Computed values

intermediate of the gas-phase ligand exchange NiCp(NO) + Al(CH3)3 → Ni(CH3)(NO) + Al(CH3)2Cp, spin singlet, original and newly formed bonds coexisting by ωB97X-D3(BJ) (remark: spin-contaminated) => entropy minus the summed entropies of the isolated reactants, all at 1 bar and 298 K -153.4 J/(mol K), length of the additional Ni-Al bond between the two reactants 2.42 Å, Ni-Al Mayer bond order (extra bond between the reactants) 0.29, net Hirshfeld charge on the first reactant moiety 0.09 e, absolute value of the total spin population summed over the first reactant's atoms 0.01
monoclinic zirconium(IV) oxide, pair made of a substitutional Ga impurity at the Zr site and a substitutional Nb impurity at the Zr site (Ga(Zr)–Nb(Zr)), charge -1, spin 1/2, about C1 symmetry, nucleus: O with 1 Nb at 2.00 Å and 2 Zr at 2.10 to 2.14 Å, 2.0 Å from the atom with the most spin by hybrid DFT (HSE06) => principal component of A(¹⁷O) with the smallest absolute value -3.09 MHz, ¹⁷O HFC principal value Aii (second largest in magnitude) 5.87 MHz, ¹⁷O principal hyperfine coupling constant (largest in magnitude) 9.38 MHz, core correction A1c to the ¹⁷O Fermi-contact hyperfine coupling 0.16 MHz
tetragonal niobium trialuminide (space group I4/mmm), vacancy-assisted Au migration, replacing aluminum, with an aluminum-site vacancy as its partner by DFT (r2SCAN) (remark: this method missed its lab check) => extrinsic diffusion activation energy (fixed vacancy concentration) 1.80 eV
adsorbed Co(CO)3(NO) splitting into adsorbed Co(CO)3 and adsorbed NO on the Si-terminated (111) facet of CoSi2, precovered with 2.7 N(CH3)2 nm⁻², lateral cell area: 1.12 nm² by optB88-vdW//rev-vdW-DF2 (remark: the same calculation in rev-vdW-DF2 missed its lab check on clean surfaces' barriers; the clean surface's value is doubtful; DFT didn't follow the whole path) => TS energy shift, covered minus clean surface, gas-referenced -0.57 eV
tetragonal zirconium trialuminide (space group I4/mmm), freestanding (101) thin film (t = 1.22 nm), D0₂₃, 25 atomic layers, symmetric Al termination, cleaved 0.49 Å above the next Al plane, 300 K, transport along [1-1-1] by DFT (r2SCAN) (remark: not checked against measurements) => ballistic conductance per unit width G/W 4.19 G₀/nm, ballistic conductance normalised to cross-sectional area 0.267 ×10¹⁵ S/m², ratio of ballistic conductance per cross-sectional area to that of the bulk 0.852, conductivity relative to bulk at the same constant relaxation time 0.329
alpha-quartz GeO2 (space group P3121), F on O's site next to a vacancy of O, charge 0, spin 1/2, about C1 symmetry, nucleus: Ge with 2 O at 1.78 to 1.79 Å, 2.77 Å from the atom with the most spin by hybrid DFT (HSE06) (remark: this charge is never the stable one; the isotropic part lacks core polarization) => principal HFCC A(⁷³Ge), smallest in magnitude -465 MHz, principal HFCC A(⁷³Ge), intermediate in magnitude -472 MHz, principal component of A(⁷³Ge) with the largest absolute value -505 MHz
amorphous mixed oxide of indium, gallium and zinc in the atomic proportions 3:1:1, O atom (bonded to 1 In, 1 Ga and 2 Zn; 2.71 Å from the defect) at interstitial H (charge +1; as a hydroxyl; nearest metals Zn at 2.2 Å, In at 2.4 Å, In at 2.6 Å, Ga at 2.6 Å and In at 2.9 Å) by LAK on r2SCAN geometries (remark: such values missed their lab check; a learned potential made the glass) => ¹⁷O quadrupolar coupling constant C_Q 2.02 MHz
bilayer of GaSe-type GaInS2 (S-In-Ga-S from the bottom) on HfSe2 in AbC CaaC stacking, bottom-up stacking notation, uppercase anions, strained into a commensurate 1×1 cell by optB86b-vdW (remark: not checked against measurements; sensitive to the choice of valence shells) => energy relative to AbC AbbA stacking 78.31 meV per unit cell, van der Waals gap (distance between facing atomic planes) 3.616 Å
reaction N2H4* → 2 NH2* on Rh(111) precovered with 2.5 Me-amd per nm², 1.57 nm² cell, Me-amd: N,N'-dimethylacetamidinate by RPBE//rev-vdW-DF2 (remark: any barrier to entering the layer is left out) => transition-state energy referenced to the vapor-phase reactant 0.66 eV
α-aluminum(III) oxide, pair made of a substitutional C impurity at the Al site and a substitutional Hf impurity at the Al site (C(Al)–Hf(Al)), charge +1, spin 1/2, about C3 symmetry, nucleus: Hf with 6 O at 1.99 to 2.08 Å, part of the defect, 3.09 Å from the atom with the most spin by r2SCAN on HSE06 geometries (remark: this charge is never the stable one) => integrated spin magnetization in the atom's Voronoi volume 0.004 electrons
α-cristobalite SiO2(101) surface with 4.9 single silanols/nm², etch step (*O)SiF3 + FNO(g) → *ONO + SiF4(g) (FNO breaking the last Si-O back bond; once the site has reacted with 2 HF), 1.63 nm² slab model by r2SCAN+rVV10 (remark: this method missed its lab check on barriers; a lower path may exist; the saddle may be that of another motion) => energy barrier from the adsorbed reactants to the transition state 0.56 eV, energy of the transition state with respect to the infinitely separated reactants -0.01 eV, reverse barrier height measured from the adsorbed product state 0.29 eV
amorphous mixed oxide of indium, gallium and zinc in the atomic proportions 2:1:3, O atom (bonded to 1 Ga and 4 Zn at 1.85 to 2.41 Å), melt-quench model no. 4, without defects by r2SCAN with semicore states (remark: such values missed their lab check; a learned potential made the glass) => ¹⁷O quadrupolar coupling constant C_Q -1.56 MHz
aqueous cleavage of the Si-O bond of Si(C(CH3)3)(CH3)2-OSiH3 (a cluster model of a silylated oxide or low-k film) by F⁻, extra explicit waters: 3, etchant: 1 M, mechanism: associative by B3LYP-D4/C-PCM (remark: this method missed its lab check) => Gibbs free energy at 25 °C of the upper point relative to the lower point (points taken from the ωB97M-V barrier) 128.8 kJ mol⁻¹
(100) face of β-ZrF4, ligand transfer F* + CH3COCl → Cl* + CH3COF, which hands Cl to a top Zr atom (originally bonded to 6 F), A = 1.54 nm² per surface cell by transition-state theory on rev-vdW-DF2//r2SCAN+rVV10 (remark: r2SCAN+rVV10 missed its lab check on barriers; a higher saddle may lie on the way; a lower path may exist; the products lie above the transition state) => log10 of the reaction rate per free site (s⁻¹) from the gas at 1 Torr and 150 °C 0.2, log10 of the reaction rate per free site (s⁻¹) from the gas at 1 Torr and 250 °C 0.2, log10 of the reaction rate per free site (s⁻¹) from the gas at 1 Torr and 350 °C 0.3, log10 k_ads→TS (s⁻¹) at 150 °C, adsorbed state as reactant 1.5, log10 k_ads→TS (s⁻¹) at 250 °C, adsorbed state as reactant 3.8, log10 k_ads→TS (s⁻¹) at 350 °C, adsorbed state as reactant 5.3
the reaction CCHCH2CHCCHCHC* → CCHCHCHCCHCHC* + H* on Pt(111) by r2SCAN+rVV10//rev-vdW-DF2 (remark: not checked against measurements) => reaction energy with each species adsorbed separately 0.10 eV
SrVO3(001)/Pca2_1-ZrO2(001)/SrVO3(001) heterostructure in short circuit with SrO electrode termination at both interfaces, 8 cation layers thick, cubic perovskite SrVO3 electrodes strained to the film, abrupt single-domain model, P relative to cubic fluorite by PBEsol in Quantum ESPRESSO on r2SCAN+rVV10 geometries (remark: the same calculation in HSE06 missed its lab check; the electrode is strained by up to 6.3%; sensitive to spin) => EC − EF at the interface that the polarisation points away from 1.19 eV, conduction-band offset from the electrode Fermi level (P toward the interface) 1.76 eV, hole Schottky barrier height with polarization pointing away from the interface 2.65 eV, hole barrier Φh at the interface with positive bound polarization charge 2.08 eV